Computed values

ordered AgZnAl₀.₇₅Ga₀.₂₅Te₃ [P1, no. 1] by PET-OMat-S (machine-learned potential) -> VRH shear modulus G 16.96 GPa, Hill-averaged Young's modulus 44.75 GPa, highest Γ-point phonon frequency of the simulation cell 317.4 1/cm, AgZnGaTe₃–AgZnAlTe₃ mixing energy (Cm endmembers as reference) -0.040 meV atom⁻¹, isotropic Poisson ratio (VRH) 0.319, longitudinal sound speed in the polycrystalline material 3.469 km/s
Ba2HgSbBi [Cmc21], (100) surface, 4.9 Å film by r2SCAN meta-GGA -> ionisation energy 2.74 eV